First-principles data

compound & space group & functional & mean plasma energy ħω_p [eV] \\
\hline
Ta$_{4}$NiB & No. 124 & r2SCAN, from the Fermi surface & 2.63 \\